According to SevenNet-0 (machine-learned potential), Sc replacing In (Sc_In) (site 2 of 4) in ordered In0.5Ga0.125Al0.375N in Pm (1/8 substitution) has a substitutional energy of -3.5 eV.
At the PBEsol+D3 level, Ge substituting for Ga (site 2 of 2) in In2Ga3Sb5 in F222 (1 in 9) (remark: doubtful: it includes the strain energy of another functional's geometry) shows a substitutional energy of 1.0 eV.
According to r²SCAN+SOC, Cd replacing Cu (Cd_Cu) in Cu2MgSe4Sn in Pmn21 (1/8 substitution) (remark: doubtful: it includes the strain energy of another functional's geometry) has a substitutional energy of 0.0 eV.
At the r²SCAN+rVV10 level, Te substituting for I in AgHgSI in P212121 (1 in 8) shows a substitutional energy of 1.9 eV.
According to PET-OMat-S (machine-learned potential), Se replacing I (Se_I) (site 1 of 2) in CsI6Rb2Y in R3 (1/18 substitution) has a substitutional energy of 1.7 eV.
At the PBEsol level, Co substituting for Au in NbAu2 in P6/mmm (1 in 18) (remark: doubtful) shows a substitutional energy of 0.2 eV.
According to r2SCAN, N replacing O (N_O) (site 1 of 3) in Mg3MnO4 in Pmmm (1/16 substitution) has a substitutional energy of 5.0 eV.
At the HSE06 level, Hf replacing Sn (Hf_Sn) in LN-type O3SnZn (1/8 substitution) (remark: doubtful: it includes the strain energy of another functional's geometry) shows a substitutional energy of -5.7 eV.
According to LDA, Fe replacing Ir (Fe_Ir) in B2Ir3U in P6/mmm (1/18 substitution) (remark: doubtful: it includes the strain energy of another functional's geometry) has a substitutional energy of -0.1 eV.
At the PET-OMat-S (machine-learned potential) level, Hf replacing W (Hf_W) (next to 8 W) in Mo2NbW3 in P4/mmm (1/12 substitution) shows a substitutional energy of 0.0 eV.
At the r2SCAN level, Sn replacing Al (Sn_Al) (next to 8 Al and 4 Ti) in Al4TaTi in I-4m2 (1/16 substitution) shows a substitutional energy of 1.1 eV.
At the HSE06 level, Co replacing Si (Co_Si) in Mn5Si3-type Si3Zr5 (1/12 substitution) (remark: doubtful) shows a substitutional energy of 3.5 eV.
According to MACE-MPA-0 (machine-learned potential), Zn replacing Co (Zn_Co) in Co8RhS8 in I4/mmm (1/16 substitution) has a substitutional energy of 0.8 eV.
According to MACE-MPA-0 (machine-learned potential), Co replacing Ni (Co_Ni) in Ni4UZn in F-43m (1/16 substitution) has a substitutional energy of 0.3 eV.
At the r2SCAN level, Ta replacing W (Ta_W) in Cr2VW in P4/mmm (1/8 substitution) shows a substitutional energy of 0.2 eV.
According to rev-vdW-DF2, Ca replacing Ba (Ca_Ba) (site 1 of 2) in Ba3Hf2InO9 in P-3m1 (1/6 substitution) (remark: doubtful: it includes the strain energy of another functional's geometry) has a substitutional energy of 0.7 eV.
At the r2SCAN level, In replacing Sn (In_Sn) in ordered Mg2Si0.25Sn0.75 in Pm-3m (1/6 substitution) shows a substitutional energy of 0.7 eV.
At the rev-vdW-DF2 level, Al substituting for Ga in Ti3Ga2O in P4132 (1 in 8) (remark: doubtful: it includes the strain energy of another functional's geometry) shows a substitutional energy of 0.0 eV.
At the PET-OMat-S (machine-learned potential) level, Ru replacing Zr (Ru_Zr) (site 1 of 4) in Te6Zr5 in P-3m1 (1/15 substitution) shows a substitutional energy of 3.1 eV.
At the HSE06+D3(BJ) level, Ge substituting for Se (site 2 of 2) in NbSe2 in P63/mmc (1 in 32) (remark: doubtful: it includes the strain energy of another functional's geometry) shows a substitutional energy of 2.4 eV.
According to PBEsol, Ni substituting for Pd (12-fold site) in Pd5HgAs in P4/mmm (1 in 20) has a substitutional energy of 0.8 eV.
According to LDA, Ge replacing Sb (Ge_Sb) (site 3 of 3) in ordered In0.6Ga0.4Sb in F222 (1/15 substitution) (remark: doubtful: it includes the strain energy of another functional's geometry) has a substitutional energy of 0.7 eV.
At the HSE06 level, Ga replacing Sn (Ga_Sn) (site 1 of 5) in Ge2Si5Sn5 in P1 (1/10 substitution) (remark: doubtful: it includes the strain energy of another functional's geometry) shows a substitutional energy of -0.2 eV.
According to HSE06, As substituting for Al (11-fold site) in delta-Al3Ni2 in P-3m1 (1 in 18) (remark: doubtful: it includes the strain energy of another functional's geometry) has a substitutional energy of 0.5 eV.